When cubic Sr3InO [Pm-3m, no. 221] ((001) in-plane biaxial strain of +2%) is calculated with r²SCAN, the ρ(300 K) is 61.5 uOhm cm.

We ran HSE on trigonal MgZn7O8 [P3m1, no. 156] (+3% biaxial strain in (0001), no Poisson relaxation) and found that its theoretical bandgap is 2.70 eV.